Calculated properties

Q: What does transition-state theory on HSE06-D3(BJ)//r²SCAN+rVV10 give for the reaction N-H* + Mo(NMe2)4 → N-Mo(NMe2)3* + HNMe2 (Mo(NMe2)4 = tetrakis(dimethylamido)molybdenum) at a full inhibitor layer of acetic acid (bound by AcOH + NH2* → C2H3O2* + NH3; 4.3 per nm²), less one molecule per cell, on amorphous Si3N4 with 4.3 NH2 and 4.3 NH per nm² (1.16 nm² cell, gas at 10 Pa) (remark: not checked against measurements; its edge-sharing tetrahedra may be unusually reactive; its electronic state is in doubt; one patch of a glass that a learned potential made; the slab has a lower form; with estimated vibrations)?
A: The log10 of the reverse rate constant in s⁻¹ (250 °C) is 1.6.

Task: estimate the HSE result for polar orthorhombic (Pca21) HfO2 with Ni on 6.25% of the cation sites and compensating vacancies on 3.12% of the O sites (fully relaxed, single Hf30Ni2O62 SQS) (remark: not checked against measurements).
Answer: lattice constant a 5.224 Å, lattice constant b 5.035 Å and lattice constant c 5.075 Å

Q: What does r²SCAN+rVV10 give for the reaction C3H9Si* + H2 → C3H10Si + H* at a full inhibitor layer of hexamethyldisilazane (bound by SiMe3(NHSiMe3) + H* → SiC3H9* + SiC3H11N; 2.8 per nm²) on a-SiO2 (4.1 OH/nm²) (1.45 nm² periodic slab model) (remark: one patch of a glass that a learned potential made; the slab has a lower form)?
A: The Bader charge of the reacting O atom at the transition state is -1.55 e and the Bader charge of the reacting Si atom at the transition state is 2.95 e.

Q: What does PBE0-D3(BJ) give for the gas-phase reaction W(CO)5(CNMe) → W(CO)5 + CNMe (CNMe: methyl isocyanide) (remark: this method missed its lab check)?
A: The bond dissociation enthalpy at 298 K is 217.4 kJ/mol and the reaction entropy at 298 K and 1 bar is 155 J/(mol K).

Q: What does r²SCAN give for an O atom (bonded to 2 In and 1 Zn; 3.92 Å from the defect) at interstitial H (charge +1; as a hydroxyl; nearest metals In at 2.5 Å, In at 2.7 Å, Ga at 2.7 Å, Ga at 2.9 Å and In at 3.1 Å) in a-InGaZnO4 (remark: such values missed their lab check; a learned potential made the glass)?
A: The quadrupole coupling C_Q of ¹⁷O is 5.62 MHz and the field-gradient asymmetry η is 0.45.

Q: What does r²SCAN+rVV10 give for the reaction Al(Me2amd)2* + F* → Al vacancy + AlF(Me2amd)2(g) (Me2amd = N,N'-dimethylacetamidinate) at a top Al atom (originally bonded to 3 F and 3 O) on fluorinated α-Al2O3(0001), with 10.2 F per nm² (in a rebuilt form of the surface, 1.37 nm² cell) (remark: not checked against measurements; the starting site has a lower form; the surface has many rebuilt forms, and lower ones may exist)?
A: The desorption energy of the etch product is 6.37 eV.

Q: What does r²SCAN-D4//ωB97X-D3(BJ) give for the gas-phase dissociative ionization e⁻ + GeMe3(CF3) → GeMe2(CF3) + CH3⁺ + 2 e⁻ (remark: not checked against measurements)?
A: The thermochemical threshold energy at 0 K is 13.36 eV.

Task: estimate the RPBE//rev-vdW-DF2 result for cyclo[C(CH3)(O)CHCHCHCH](ads) → CH3C(O)CHCHCHCH(ads) on Rh(211).
Answer: activation barrier from the adsorbed reactant 0.87 eV

Task: estimate the GGA-PBEsol result for rock-salt GaN co-doped with 4.17 at.% Li and 8.33 at.% Zr (cation basis) (fully relaxed, single Ga42Zr4Li2N48 SQS) (remark: not checked against measurements).
Answer: lattice constant a 4.267 Å

Task: estimate the LC-ωPBE-D3(BJ)/SMD//B3LYP-D4 result for the In-P hydrolysis step in acidic wet etching of InP (modeled by the InCl2(H2O)-PH2 cluster) with aqueous H3O⁺ (hydrolysis in 1 M etchant with 3 extra explicit solvent waters) (remark: this method missed its lab check; the metal has fewer neighbors than in many solids, so may react far more easily than its film; the metal may hold too few waters; ωB97M-V's barriers on metals are below measured ones).
Answer: Gibbs energy barrier at 25 °C (largest rise from the reactants or any minimum reached first) 62.6 kJ/mol and log10 of the Eyring rate per bond in s⁻¹ (25 °C, 1 mol/L of etchant) 1.8

Task: estimate the HSE result for a Ga vacancy near the interface of Al2O3 on GaN(0001) (d = 4.2 Å from interface 2 into GaN, (000-1) N-face of GaN abutting Al2O3, NN: 4 N) (remark: one site in one model; a metastable level; the defect moves or rebonds away from this site; includes a wider rearrangement of the stack; not converged with the cell's size; a broken-symmetry spin state; this method missed its lab check; includes rebonding).
Answer: vertical level above valence band of GaN (charge +2 to +1) 2.97 eV, relaxation energy after the vertical transition (charge +2 to +1) 1.79 eV and mass-weighted displacement ΔQ between the charge states (+2/+1) 12.6 amu^½ Å

Task: estimate the vdW-DF2 result for HfI4 on clean TiN(100) (undissociated, 0.86 molecules/nm²) (remark: the same calculation in r2SCAN+rVV10 missed its lab check).
Answer: adsorption energy (negative if bound) -2.56 eV

Q: What does r²SCAN-D4//ωB97X-D3(BJ) give for the entrance-channel complex of the gas-phase NbI5 + CH3OH → Nb(CH3O)I4 + HI protolysis (singlet spin state) (remark: not checked against measurements)?
A: The enthalpy at 298 K relative to the separated reactants is -61.1 kJ/mol.

Task: estimate the scalar-relativistic r²SCAN result for an isolated pair of neutral Ga and Sn atoms (lowest electronic state found).
Answer: highest occupied orbital energy (2.2 Å apart) -4.68 eV and highest occupied orbital energy (2.4 Å apart) -4.82 eV

Q: What does HSE give for a Zn_{Ge} center in cristobalite-like GeSe2 (#122) (μi = μi(pure element) for every species) (remark: not checked against measurements)?
A: The formation energy with Fermi level in mid gap is 0.40 eV, the most stable charge with Fermi level in mid gap is -2 e, the formation energy with Fermi level at valence band top (charge 0) is 0.63 eV and the formation energy with Fermi level at valence band top (charge -2) is 2.88 eV.

Q: What does a mean-field microkinetic model on r²SCAN+rVV10//rev-vdW-DF2 (worse than guessing on published processes) give for thermal ALD of Ru on Ru(0001) from Ru(Me-amd)2(CO)2, then O2, then H2 (doses: 10 Pa for 2 s then 100 Pa for 10 s then 100 Pa for 10 s, with 5 s purges, Me-amd: N,N'-dimethylacetamidinate) (remark: this model missed its lab check; the model has no sink for the precursor's carbon, so any that stays limits growth; no sign that the precursor is stable)?
A: The highest temperature of the ALD window (scanned from 50 to 400 °C) is 400 °C.

Task: estimate the ωB97M-V/SMD//B3LYP-D4 result for the first transition state in the aqueous oxidation of the Si-H bond of Si(SiH3)(CH3)(OH)-H (a cluster model of silicon with carbon) by H2O2 (3 further explicit waters, etchant at 1 mol/L, multistep oxidation; at this point: Si-O forms and 2 H transfers).
Answer: Si-H Wiberg bond order (bond to the leaving group) 0.88, intrinsic atomic orbital charge on the central Si 1.07 e, intrinsic atomic orbital charge on the leaving H -0.21 e and Si-O Wiberg bond order (forming bond) 0.41

Task: estimate the ωB97X-D3(BJ) result for gaseous SeH(SH) (name: hydrido(sulfanyl)selenium).
Answer: zero-point energy 0.480 eV

Q: What does GGA-PBEsol give for Hf0.5Zr0.5O2 in the polar orthorhombic Pca2_1 phase (epitaxial constraint: polar phase (001), biaxial strain 0%, orientation of lowest energy for this phase, 1 SQS, Hf16Zr16O64) (remark: not checked against measurements)?
A: The energy relative to the polar Pca21 film is 0.0 meV per formula unit.

In experiments on GeO2 (P42/mnm), a = 4.39, c = 2.86 Å (rutile).
Q: What does HSE06 (as a correction to r²SCAN forces) give for tetragonal GeO2?
A: The lattice constant a is 4.417 Å and the lattice constant c is 2.879 Å.

Task: estimate the HSE06 on r²SCAN+rVV10 geometries result for ZrO2 in the polar orthorhombic Pca2_1 phase ((001)-oriented film under 0% epitaxial (biaxial) strain, coherent polarization switching through the tetragonal phase).
Answer: theoretical band gap (at the transition state) 5.9 eV

Task: estimate the GGA-PBEsol result for GaN (wurtzite), Gd content 16.7% of cation sites ((0001)-oriented film at -2% epitaxial strain, biaxial, one Ga40Gd8N48 special quasirandom structure, uniform switching through the hexagonal layered (h-BN-type) phase) (remark: not checked against measurements).
Answer: switching barrier 503.1 meV per formula unit and energy of the reversed state relative to the start, with the dopants left in place 5.2 meV per formula unit

Q: What does harmonic transition-state theory on r²SCAN+rVV10//rev-vdW-DF2 give for the reaction TiCp2* → Ti(Cp)* + (Cp)* on Al-terminated Al3Ti(110) (remark: the same calculation in rev-vdW-DF2 missed its lab check on barriers; a bond is so stretched that an adsorbate may be little more than its pieces)?
A: The log10 of the forward rate constant in s⁻¹ (200 °C) is 12.1, the log10 of the forward rate constant in s⁻¹ (300 °C) is 12.2 and the log10 of the forward rate constant in s⁻¹ (400 °C) is 12.3.

Task: estimate the harmonic transition-state theory on rev-vdW-DF2 result for the reaction SiHBr* → SiH* + Br* on Si-terminated C49-TiSi2(021) (axes a < c < b) (remark: this method missed its lab check on barriers).
Answer: log10 of the forward rate constant in s⁻¹ (200 °C) 11.4, log10 of the forward rate constant in s⁻¹ (300 °C) 11.6, log10 of the forward rate constant in s⁻¹ (400 °C) 11.8 and log10 of the backward rate constant in s⁻¹ (300 °C, per site at unit coverages) 5.3

Task: estimate the GGA-PBEsol result for an atomic N adsorbate on the (111)-oriented surface of Cu (#225) (unreconstructed vicinal (332), close-packed B-type steps (triangular microfacet), terrace width 11.7 Å, one N per 7.6 Å of step length, N in an fcc site at the step, bound to 2 step-edge and 1 terrace Cu).
Answer: height above the unrelaxed step edge 0.94 Å, offset from the unrelaxed step edge towards the lower terrace -0.69 Å and shortest N-Cu distance 1.81 Å

Q: What does r²SCAN give for the Σ9 (110) twist grain boundary in fcc Al (remark: this method missed its lab check)?
A: The grain boundary energy is 0.738 J/m² and the excess volume per area is 0.43 Å.

Task: estimate the transition-state theory on r²SCAN+rVV10 result for the reaction OH* + AcOH → OAc* + H2O (AcOH = acetic acid) on a-HfO2 (6.7 OH/nm²) (cell footprint 1.19 nm², gas pressure set to 10 Pa) (remark: this method missed its lab check on sticking probabilities; one patch of a glass that a learned potential made; with estimated vibrations).
Answer: log10 of the net rate per site in s⁻¹, ignoring competing reactions (150 °C) 4.5, log10 of the net rate per site in s⁻¹, ignoring competing reactions (250 °C) 4.5, log10 of the net rate per site in s⁻¹, ignoring competing reactions (350 °C) 4.4 and log10 of the net rate per site in s⁻¹, ignoring competing reactions (450 °C) 4.4

Task: estimate the r²SCAN+rVV10 result for the band of the antisymmetric C-H stretch of CH3 bonded to C (6 modes per cell) at the reacting site after the step O-H* + Hf(NEtMe)4 → O-Hf(NEtMe)3* + HNEtMe on Ge(100)-(2×1), with one OH and one H on each dimer, and every OH on the same side of the row (1.3 nm² cell) (remark: not checked against measurements; this method's intensities are noisy on Si and Ge, and weak ones by twofold or more; the product may have lower forms).
Answer: infrared intensity (per cell, field normal to the surface) 46 km/mol

Task: estimate the r²SCAN-D4//ωB97X-D3(BJ) result for the removal of one bromine atom from an isolated NFBr molecule to leave NF (remark: not checked against measurements).
Answer: bond dissociation energy at 0 K 1.62 eV

Q: What does HSE give for B on O's site in cubic Y2O3 (Ia-3) (remark: an unsure finite-size correction; the host's gap may be too narrow)?
A: The transition level above valence band (+5/+4) is 2.51 eV and the transition level below conduction band (+5/+4) is 3.14 eV.

Task: estimate the GGA-PBEsol result for Be/Hf co-substituted wurtzite AlN with cation-site fractions of 16.7% Be and 16.7% Hf (fully relaxed, single Al32Be8Hf8N48 SQS) (remark: not checked against measurements).
Answer: lattice constant a 3.172 Å and lattice constant c 4.890 Å

Q: What does optB88-vdW//rev-vdW-DF2 give for the reaction CoH* + H* → Co* + H2* on Co/Si-terminated CoSi(100) (remark: this method puts whole depositions too far uphill)?
A: The reaction energy (each species adsorbed separately) is 0.22 eV.